Ga5PAs3Sb (R3m) by PBEsol => volume per atom 23.3 A^3/atom
tetragonal SrTiPt$_{2}$Al intermetallic (I$\bar{4}$m2), neutral Sr monovacancy, supercell of 25 atoms by LDA => near-Fermi-level density of states (DOS, window half-width ≈ 0.4 eV) 0.936 states/eV per atom
monoclinic MoTlOCl$_{4}$ (C2), nanosheet, 1 layer thick by HSE12s => conduction band minimum below the vacuum level 5.36 eV
RuRb2Cl4Br2 (I4/mmm) by LDA (remark: doubtful: it includes the strain energy of another functional's geometry) => formation energy -1.47 eV atom⁻¹
tetragonal Zn$_{2}$TiO$_{4}$ (dizinc titanate) (P4$_{3}$22), Cu incorporated on the Zn sublattice (6-fold site), on 1 of 8 sublattice sites by PBEsol => net μ$_{spin}$ per cell 1 μB, maximum local spin moment 0.594 μB
orthorhombic ordered GaP$_{0.2}$Sb$_{0.8}$ (Imm2), (100) slab, film 4.2 angstroms in thickness by HSE06 => VBM depth below vacuum 5.38 eV
monoclinic yttrium scandium aluminum nitride Y$_{2}$ScAlN$_{4}$ (C2/m), Zr incorporated on the Y sublattice, on 1 of 8 sublattice sites by MACE-MPA-0 (machine-learned potential) => substitutional energy -0.61 eV
monoclinic AlB$_{6}$P$_{5}$As$_{2}$ (Cm), neutral As monovacancy (next to 1 B), supercell of 42 atoms by PBEsol (remark: doubtful: the average over energy may be far from the value at the Fermi level itself, and can even change the other way) => near-Fermi-level density of states (DOS, window half-width ≈ 0.4 eV) 0.084 states/eV per atom
NaFeO2 (Pc) by optB88-vdW => maximum local spin moment 3.580 μB [experiment: NaFeO2 (β, Pna21): ordered moment = 4.2 μB (for Fe, 290 K)]
tetragonal NbCuAl intermetallic (I4mm) by PBEsol => near-Fermi-level density of states (DOS, window half-width ≈ 0.2 eV) 0.438 states/eV per atom, average band velocity magnitude at E$_{F}$ 4.680 10⁵ m/s, Voigt–Reuss–Hill shear modulus 77.72 GPa, aggregate Young's modulus Y (VRH) 200.8 GPa, elastic stiffness c11 248.1 GPa, elastic stiffness c12 117.7 GPa
monoclinic Fe$_{2}$Co$_{4}$Pd$_{3}$Pt$_{3}$ intermetallic (Cm) by EAM (force field) => bulk modulus B 204 GPa
orthorhombic yttrium nickel germanide YNiGe$_{2}$ (Cmcm), (001) slab, film 8.3 angstroms in thickness by HSE06 (remark: doubtful: it includes the strain energy of another functional's geometry) => γ$_{surf}$ 1.11 J m-2
tetragonal Ca$_{3}$Mg$_{4}$ intermetallic (I4/mmm), (101) slab, film 3.7 angstroms in thickness by r2SCAN => calculated electronic band gap 0.00 eV
tetragonal Y$_{3}$RuAu$_{2}$ intermetallic (P4/mmm), (101) slab, film 9.9 angstroms in thickness by vdW-DF2 (remark: doubtful: it includes the strain energy of another functional's geometry) => γ$_{surf}$ 1.13 J m-2
monoclinic strontium tungsten fluoride SrWF$_{5}$ (C2/c) by PBEsol => near-Fermi-level density of states (DOS, window half-width ≈ 0.4 eV) 0.782 states/eV per atom
cubic MgAgBi intermetallic (F$\bar{4}$3m), (110) slab, film 16.4 angstroms in thickness by HSE06 (remark: doubtful: it includes the strain energy of another functional's geometry) => γ$_{surf}$ 0.52 J m-2